First-principles data

[r2SCAN+rVV10] C₁₀H₁₄B₂Cl₄N₂O₄Pt in P1̄, No. 2: single-crystal elastic constant C45 = 6.3 GPa, single-crystal elastic constant C46 = -6.5 GPa, single-crystal elastic constant C56 = -7.0 GPa